Simulation summary

Within LAK, Ga₂Al₂AsN₃ (P3m1, trigonal) is found to have an average DOS within approximately ±0.2 eV of the Fermi level of 0.137 states/eV per atom.
Pt7Sn (Fm-3m) was studied in LAK, where its average DOS within approximately ±0.2 eV of the Fermi level equals 1.135 states/eV per atom.
Within CAM-B3LYP+SOC, Pb5SSe2Te2 (I4mm) is found to have a calculated lowest direct bandgap of 2.605 eV.
Within HSE06 hybrid DFT, Ti3SiC (Pm-3m) (on the lattice of Ti3GaC) is found to have an average DOS within approximately ±0.2 eV of the Fermi level of 0.670 states/eV per atom.
Within HSE06 hybrid DFT, In₄AlPBi₄ (I-4m2, tetragonal) is found to have a calculated E_gap of 0.00 eV.
BS (Fmm2) was studied in DD-r²SCANH, where its calculated E_gap equals 3.48 eV. Experimentally, BS (rhombohedral (r-BS), R-3m) has an optical gap of 3.1 eV (powder, absorption onset at 400 nm, p-type, UV-vis absorption).
Within SCAN, rock-salt LaSb (Fm-3m) is found to have a calculated E_gap of 0.00 eV. Experimentally, LaSb (Fm-3m) has a band gap of 0 eV (NaCl type, a metal, no gap).
Within PBE0-1/3, double perovskite Ba₂HoSbO₆ (-4.5% biaxial strain in the (001) plane) (remark: not the ground state) is found to have a largest atomic spin magnetic moment of 3.945 μB.
Within PBEsol+D3(BJ), BaAg2Ga2 (I4/mmm) is found to have an average DOS within approximately ±0.2 eV of the Fermi level of 0.602 states/eV per atom.
Within PET-OMat-S (machine-learned potential), La₂Mn₂O₃S₂ (I4/mmm, tetragonal) is found to have a bulk elastic modulus of 79 GPa.
BaLaNi2As2 (P-3m1) was studied in DFT (PBEsol), where its volume per atom equals 21.5 A^3/atom.
Within EV93, SrCaMgPAs (Cmc2₁, orthorhombic) is found to have a directional harmonic mean hole mass ⟨1/mh*⟩⁻¹ of 0.633 m0.
CdBr₃ (C2, monoclinic) was studied in HSE06 hybrid DFT, where its calculated E_gap equals 3.56 eV.
Li5AgCu4 (Cmmm) (-2.25% uniaxial strain along [100]) was studied in DFT (PBEsol), where its lowest ω_opt(Γ) (< 0 if imaginary) equals 57.01 cm⁻¹.
Within r²SCAN+rVV10, rhombohedral graphite (C) (-0.8% biaxial strain in the (0001) plane) (remark: without LO-TO splitting) is found to have a highest phonon wavenumber at q = 0 (without LO–TO splitting) of 1638 cm⁻¹. Experiment gives unstrained C (diamond, Fd-3m) a highest zone-centre phonon of 1332 cm⁻¹ (single crystal, Raman).
Within RPA@r²SCAN, ScAl₅N₆ (P31m, trigonal) is found to have an enthalpy of formation of -1.60 eV/atom.
Within r2SCAN meta-GGA, LaCuHfS₄ (Imma, orthorhombic) is found to have an enthalpy of formation of -1.64 eV/atom.
RbCd₄P₂Bi (R-3m, rhombohedral) was studied in r2SCAN meta-GGA, where its volume per atom equals 28.2 A^3/atom.
Within r2SCAN meta-GGA, Mg₃Cd₂HgS₆ (P3m1, trigonal) is found to have a length of lattice vector a of 4.100 Å, a c-axis length of 19.91 Å, a density of 3.958 g cm⁻³ and an average nearest-neighbor distance ⟨dNN⟩ of 2.484 Å.
W₃Rh (Pm-3m, cubic) (on the lattice of W3Ag) was studied in HISS, where its average DOS within approximately ±0.2 eV of the Fermi level equals 0.777 states/eV per atom and its Fermi-surface average of vF equals 6.291 10⁵ m/s.
Within evGW0@PBEsol, CsHf₂N₃ (P-3m1, trigonal) is found to have a calculated E_gap of 1.97 eV.
LuCu4Au (F-43m) was studied in DFT (PBEsol), where its lowest ω_opt(Γ) (< 0 if imaginary) equals 94.48 cm⁻¹.
CaGaH₅ (P2₁, monoclinic) (+3% biaxial strain in the (001) plane) was studied in r2SCAN meta-GGA, where its ΔE vs. the undeformed cell equals 4.443 meV atom⁻¹ and its mean in-plane stress (negative in compression) equals 2.152 GPa.
Li3TaSSe3 (R3m) was studied in DFT-LDA (remark: doubtful: it includes the strain energy of another functional's geometry), where its enthalpy of formation equals -1.01 eV/atom.
WRuAl2 (Amm2) was studied in PET-OMat-S (machine-learned potential), where its volume per atom equals 14.8 A^3/atom.
Within r²SCAN+rVV10, ordered Sn₀.₅Ge₀.₅Se₀.₂₅Te₀.₇₅ (R3m, rhombohedral) is found to have a directional harmonic mean hole mass ⟨1/mh*⟩⁻¹ of 0.301 m0.
ordered Cd₀.₂₅Zn₀.₇₅Se₀.₇₅Te₀.₂₅ (Pmm2, orthorhombic) was studied in HISS+SOC, where its CBM effective mass equals 0.14 m0.
TiIrRhCd (F-43m) was studied in HSE06 hybrid DFT (remark: without LO-TO splitting), where its highest phonon wavenumber at q = 0 (without LO–TO splitting) equals 211 cm⁻¹.
YLaIrZn (F-43m) was studied in DFT (PBEsol), where its intrinsic resistivity at 300 K equals 30.0 micro-ohm cm.
ordered Sn₀.₅Ge₀.₅C₃ (P3m1, trigonal) was studied in DFT-LDA, where its volume per atom equals 9.4 A^3/atom.
Within HSE06 hybrid DFT, BaB₂GeO₆ (R-3, rhombohedral) (remark: doubtful: it includes the strain energy of another functional's geometry) is found to have an enthalpy of formation of -2.50 eV/atom.
ScMoV₄ (F-43m, cubic) was studied in MS2 (remark: doubtful: the average over energy may be far from the value at the Fermi level itself, and can even change the other way), where its average DOS within approximately ±0.2 eV of the Fermi level equals 1.928 states/eV per atom.